First-principles data

According to r2SCAN, BaPr2In2O7 [P42/mnm] (300 K) has a phonon thermal conductivity (κph) of 2.8 W/m·K, a phonon thermal conductivity of the isotopically pure crystal of 2.9 W/m·K, a lattice thermal conductivity κL for 100 nm grains of 2.2 W/m·K, a phonon thermal diffusivity of 1.2 mm²/s, an isochoric heat capacity per unit volume of 2.31 MJ/(m³ K) and a heat-capacity-weighted anharmonic linewidth-to-frequency ratio in percent of 3.6. At the r2SCAN level, ZnScAlS4 [Imma] (300 K) shows a phonon thermal conductivity (κph) of 7.7 W/m·K, a phonon thermal conductivity of the isotopically pure crystal of 7.7 W/m·K, a lattice thermal conductivity κL for 100 nm grains of 3.8 W/m·K, a phonon thermal diffusivity of 4.0 mm²/s, an isochoric heat capacity per unit volume of 1.90 MJ/(m³ K) and a heat-capacity-weighted anharmonic linewidth-to-frequency ratio in percent of 2.2. According to r2SCAN+U, cobalt metagermanate [C2/c] (300 K) has a κL along a of 7.7 W/m·K, a phonon thermal conductivity along b of 7.3 W/m·K and a lattice part of the thermal conductivity along c of 11 W/m·K. According to r2SCAN, YbCuW2O8 [P2/c] (600 K) has a κL along a of 1.7 W/m·K, a phonon thermal conductivity along b of 0.76 W/m·K and a lattice part of the thermal conductivity along c of 1.3 W/m·K.